gas-phase dissociative ionization e⁻ + CF3CF2CHF2 → n-C3F7 + H⁺ + 2 e⁻, parent molecule: 1,1,1,2,2,3,3-heptafluoropropane; PBE0-D3(BJ)//ωB97X-D3(BJ); thermodynamic energy threshold E$_{thr}$ at 0 K 17.77 eV
reaction MoSCl$_3$(g) + e⁻ → MoCl$_3$⁺(g) + S(g) + 2e⁻; PBE0-D3(BJ)//ωB97X-D3(BJ) (remark: not checked against measurements); thermodynamic energy threshold E$_{thr}$ at 0 K 12.93 eV
gas-phase dissociative ionization e⁻ + ZrCl(OEt) → Zr(OEt) + Cl⁺ + 2 e⁻; CCSD(T)//ωB97X-D3(BJ) (remark: not checked against measurements; a ground state's spin is unsure); thermodynamic energy threshold E$_{thr}$ at 0 K 17.88 eV
F⁻ + ZrO⁺ ion-pair channel of gas-phase ZrOF under electron impact; B2GP-PLYP-D3(BJ)//ωB97X-D3(BJ) (remark: not checked against measurements); thermodynamic energy threshold E$_{thr}$ at 0 K 9.71 eV
the gas-phase ion-pair formation e⁻ + SiOCl(OH) → SiCl(OH)⁺ + O⁻ + e⁻; PBE0-D3(BJ)//ωB97X-D3(BJ) (remark: not checked against measurements); thermodynamic energy threshold E$_{thr}$ at 0 K 13.31 eV
the gas-phase ion-pair formation e⁻ + GeCl3(NHMe) → GeCl2(NHMe)⁺ + Cl⁻ + e⁻; r2SCAN-D4//ωB97X-D3(BJ) (remark: not checked against measurements); thermodynamic energy threshold E$_{thr}$ at 0 K 7.74 eV
the gas-phase dissociative ionization e⁻ + Ge(O)Me2 → GeMe2 + O⁺ + 2 e⁻; CCSD(T)//ωB97X-D3(BJ) (remark: not checked against measurements; a structure keeps a stray imaginary mode); thermodynamic energy threshold E$_{thr}$ at 0 K 18.36 eV
gas-phase DEA reaction TeO$_2$Br$_2$ + e⁻ → TeOBr$_2$ + O⁻; r2SCAN-D4//ωB97X-D3(BJ) (remark: not checked against measurements); thermodynamic energy threshold E$_{thr}$ at 0 K 0.67 eV